First-principles data

Ti-site co-substituted α-PbO2-type TiO2 (1 Zn + 2 Ta, 8-f.u. cell), lowest in energy of the arrangements tried, cell shape and volume relaxed
functional: r²SCAN+rVV10
remark: this method missed its lab check; these methods wrongly put other TiO2 phases below rutile; the α-PbO2-type cell's phonons weren't tested
energy relative to the rutile phase: -28.7 meV per formula unit

otherwise H-passivated (110) surface of Si, band of the antisymmetric stretch of H bonded to Ge and Si (one mode per cell) at the reacting site after the step GeH3* → GeH* + H2(g) (at two bonded surface atoms (Si-GeH3 and Si-H)), A_cell = 1.3 nm²
functional: r²SCAN+rVV10
remark: the product may have lower forms
harmonic wavenumber: 1498 cm-1
harmonic wavenumber with D in place of H: 1060 cm-1

Pt⁻ + CO channel in DEA to Pt(CO) in the gas phase
functional: PBE0-D3(BJ)//ωB97X-D3(BJ)
remark: not checked against measurements; includes a large, rough spin-orbit shift
thermochemical threshold energy at 0 K: 1.06 eV

SiH3SiH2 adsorbed on Mo(321)
functional: optB88-vdW//rev-vdW-DF2
remark: the same calculation in rev-vdW-DF2 missed its lab check; an adsorbate has partly split; some starts fell apart, so it may be short-lived
formation energy (against SiH4(g) and H2(g)): -3.03 eV

polar Pca2₁ phase of ZrO2 with 6.25 cat.% Y and 6.25 cat.% Ta, (001) thin film, in-plane biaxial strain -2%, one Zr28Y2Ta2O64 quasirandom supercell, homogeneous ferroelectric switching along the Pbcm path in which O²⁻ penetrates the cation planes
functional: PBEsol
remark: not checked against measurements
switching barrier: 119.9 meV per formula unit
energy of the reversed state relative to the start, with the dopants left in place: -0.4 meV per formula unit
spontaneous polarization (half the charge switched along c): 65.3 μC/cm²

an O vacancy with added 2 H near the interface of amorphous HfO2 on amorphous InGaZn4O7, 1.0 Å into the amorphous HfO2 from interface 1
functional: r²SCAN
remark: one site in one model; the defect moves or rebonds away from this site; a lower structure may be missing; a nearby site is lower; a lower state of another sort isn't counted; not checked against measurements
binding energy (positive if bound) relative to 2 free H atoms (charge +2 before and after): 3.76 eV

the reaction RhCp(CO)2* → Rh(cyclo[CCHCHCHCH])(CO)2* + H* on Rh(111)
functional: rev-vdW-DF2
remark: this method puts whole depositions too far uphill; a ligand is bound by another atom than usual
reaction energy (each species adsorbed separately): -0.88 eV

hydroxylated α-cristobalite SiO2(101) (single silanols, 4.9 OH/nm²), Ga atom (in C6H19GaHfN3O2; bonded to 2 O, and to 2 O of the surface) of the adsorbed product of the step Ga-O-H* + Hf(NMe2)4 → Ga-O-Hf(NMe2)3* + HNMe2 (earlier: GaMe3 binds at O-H and loses Me as CH4, then H2O replaces the grafted group's Me with OH, releasing CH4 (twice)), coverage 0.61 × 10¹⁴ cm⁻²
functional: r²SCAN on r²SCAN+rVV10 geometries
remark: the product may have lower forms
Bader charge of Ga (ground state): 1.95 e
Bader charge of Ga (with the core hole, counting its charge): 2.37 e
adsorbate's gain of Bader electrons with the core hole (which overstates the charge transfer): 0.26

dissociation of adsorbed CHCNH2 into adsorbed CCNH2 and H on Co(0001)
functional: harmonic transition-state theory on r²SCAN+rVV10//rev-vdW-DF2
remark: the same calculation in rev-vdW-DF2 missed its lab check on barriers
log10 of the forward rate constant in s⁻¹ (200 °C): 2.4
log10 of the forward rate constant in s⁻¹ (300 °C): 4.4
log10 of the forward rate constant in s⁻¹ (400 °C): 5.8
log10 of the backward rate constant in s⁻¹ (300 °C, per site at unit coverages): 6.6
log10 of the reaction probability per collision from the gas (300 °C): 0.0

gaseous InCl3(AsH3), name: (arsine)trichloroindium
functional: r²SCAN-D4//ωB97X-D3(BJ)
remark: not checked against measurements
vertical ionization energy: 10.14 eV
vertical electron affinity: 0.67 eV
adiabatic electron affinity (the anion is in loosely held pieces): 2.08 eV
anion vertical detachment energy (the anion is in loosely held pieces): 3.47 eV

amorphous Si2N2O with NH2, OH and NH surface densities of 1.7, 3.4 and 3.4 nm⁻², respectively, etch step (*NH)(*O)SiF2 + HCl(g) → (*O)SiClF2···*NH2 (HCl adding across the Si-N back bond; once the site has reacted with 1 HF), starting coordination of the Si site: 2 F at 1.58, 1.60 Å + 1 O at 1.62 Å + 1 N at 1.68 Å, A_cell = 1.18 nm²
functional: rev-vdW-DF2//r²SCAN+rVV10
remark: not checked against measurements; its edge-sharing tetrahedra may be unusually reactive; one patch of a glass that a learned potential made; one site of one small amorphous model; other bonds change too; the surface is metastable, as it has a lower form
reaction energy (from the separated reactants to the product): -0.35 eV

dissociation of adsorbed Al(CH3CH(CH2)CH3)Br into adsorbed AlBr and CH3CH(CH2)CH3 on Al-terminated Al3Ti(110)
functional: optB88-vdW//rev-vdW-DF2
remark: the same calculation in rev-vdW-DF2 missed its lab check; the top lies below the separated reactants or products
activation barrier from the adsorbed reactant: 0.44 eV

amorphous In-Ga-Zn oxide (In:Ga:Zn = 1:1:4), O atom (bonded to 2 In and 1 Zn; to 2 In and 2 Zn without the defect; 3.54 Å from the defect) at interstitial H (charge -1; as a hydroxyl; nearest metals Ga at 2.5 Å, Zn at 2.7 Å, In at 2.8 Å, Ga at 3.4 Å and Zn at 3.6 Å)
functional: HSE06 on r²SCAN geometries
remark: such values missed their lab check; a learned potential made the glass; metals trap two of the electrons, and in HSE06 such forms are almost never as stable as charge +1; includes a lasting rearrangement of the glass; the sign means little, as η is near 1
quadrupole coupling C_Q of ¹⁷O: 4.16 MHz

Ca5Au2 in C2/c, r2SCAN structure, axes b < c < a
functional: PBEsol
mean Fermi velocity: 3.69 ×10⁵ m/s

amorphous In-Zn-O with In:Zn = 1:5, O atom (bonded to 1 In and 3 Zn; 3.12 Å from the defect) at an O vacancy holding one H (charge +1; as H on metal; the missing O was bonded to 4 Zn; nearest metals Zn at 1.8 Å, Zn at 1.8 Å, Zn at 2.4 Å, Zn at 2.9 Å and Zn at 3.1 Å)
functional: r²SCAN
remark: not checked against measurements; a learned potential made the glass; without the cell's charged background, about 0.2 eV higher per unit of positive charge; with the core hole its sign may differ
initial-state O 1s binding-energy shift (relative to its element's mean in the defect-free film): -0.35 eV
initial-state O 1s binding-energy shift (relative to the same atom without the defect): -0.19 eV

gas-phase dissociative electron attachment e⁻ + SiH3(OEt) → SiH2(OEt) + H⁻
functional: r²SCAN-D4//ωB97X-D3(BJ)
remark: not checked against measurements
thermochemical threshold energy at 0 K: 3.04 eV

dissociation of adsorbed SiH3Cl into adsorbed SiH3 and Cl on W(110)
functional: rev-vdW-DF2
remark: not checked against measurements
reaction energy (each species adsorbed separately): -0.81 eV

interstitial F at the coincidence interface of tetragonal MoSi2(110) with β-Si3N4(0001), one solute atom per 0.53 nm², matched at 3:1 surface cells, rotated by 29.9°, Si3N4 strained by 3.1% and 2.8%
functional: r²SCAN
remark: this method missed its lab check; an idealized interface, with no sites tried inside the Si3N4; the fracture surfaces are metastable; includes a transfer of charge that parted faces wouldn't have
Rice-Wang change in the work of separation per solute atom (negative if embrittling) (solute on the Si3N4 fracture surface): -1.76 eV
change in the work of separation per area (solute on the Si3N4 fracture surface): -0.53 J/m²

the gas-phase dissociation AlHI⁺ → AlH⁺ + I
functional: ωB97M-V//ωB97X-D3(BJ)
remark: not checked against measurements
dissociation energy at 0 K: 3.15 eV

4-cation-layer unsupported (101) slab of anatase TiO2 (space group I41/amd), 2×1 surface unit cell, area 39 Å², HF adsorbed on both sides, 2 on each
functional: r²SCAN on r²SCAN+rVV10 geometries
remark: not checked against measurements; sensitive to the arrangement of H
magnitude of the difference between its faces' vacuum levels: 0.00 eV

dissociation of AlH2(NCO) into AlH(NCO) and H in the gas phase
functional: PBE0-D3(BJ)//ωB97X-D3(BJ)
remark: not checked against measurements
bond dissociation energy at 0 K: 3.38 eV

Ca2TiO4 in the Ruddlesden-Popper structure, (001) film at -2% biaxial strain, space group Pbca, the ideal Ruddlesden-Popper cell's axes a ≤ b, single domain at 0 K and fixed strain
functional: LDA
remark: the same calculation in r2SCAN+rVV10 missed its lab check
mean static permittivity: 44.8
static permittivity normal to the film: 18.6
static permittivity along a: 58.0
static permittivity along b: 58.0
static permittivity along c: 18.6

substitutional F at the O site in low-density amorphous InGaZnO4 (ρ = 5.24 g/cm³), first shell of the O site before the defect is introduced: Ga at 1.91 Å, Zn at 1.95 Å, In at 2.17 Å
functional: HSE06 (relaxed in HSE06)
remark: a learned potential made the glass; not checked against measurements; one site in one model
transition level below conduction band (+1/-1): -0.06 eV

bare TiN(100) surface, reaction [C4H7O]* + MoOCl4 → Cl* + [C4H7O]MoOCl3* at a full inhibitor layer of butanal (bound by butanal → C4H7O* + ½ H2; 5.6 per nm²), A = 1.78 nm², P = 10 Pa
functional: transition-state theory on rev-vdW-DF2//r²SCAN+rVV10
remark: not checked against measurements; each molecule is taken to wait as the bound ion; no saddle was found; the adsorbed precursor is ionized, so this holds only at about one per cell; the products lie above the transition state; with estimated vibrations
log10 of the forward rate per site in s⁻¹, ignoring the reverse reaction (400 °C): 0.2